DFT results

| Compound | System | Method | Remark | Result |
|---|---|---|---|---|
| grain boundary diffusion of Cl along the Σ5 (310)[001] symmetric tilt grain boundary in fcc Rh | - | RPBE | the same calculation in r2SCAN missed its lab check | ΔE_sub of Cl relative to the most stable Cl state there 0.00 eV; energy of the Cl–vacancy pair on the Rh lattice sites above the Cl ground-state configuration there 0.38 eV; E(Cl interstitial or interstitialcy) − E(most stable Cl state there) 0.39 eV |
| Cl diffusion along the coincidence interface of W(001) with TiN(001) | commensurate 8:9 interface supercell, rotated 45°, TiN strained -0.2%/-0.2% | RPBE | the same calculation in r2SCAN missed its lab check; an idealized interface | ΔE_sub of Cl relative to the most stable Cl state there 0.08 eV; energy of the Cl–vacancy pair on the W lattice sites above the Cl ground-state configuration there 0.00 eV; E(Cl interstitial or interstitialcy) − E(most stable Cl state there) 0.08 eV |